Calculated properties

1. monoclinic zirconium oxide, complex formed by a Ga-for-Zr substitution and a N-for-O substitution (Ga_Zr–N_O), charge -1, spin 1/2, on the O site with 3 Zr at a mean 2.09 Å, about C1 symmetry, nucleus: Zr with 6 O at 2.05 to 2.30 Å and 1 N at 2.21 Å, 2.21 Å from the atom with the most spin: r²SCAN on HSE06 geometries (remark: this charge is never the stable one; the isotropic part lacks core polarization; in a test radical the isotropic part was over 25% off the all-electron value) axial hyperfine parameter b of ⁹¹Zr (defined by A∥ = a + 2b) 0.57 MHz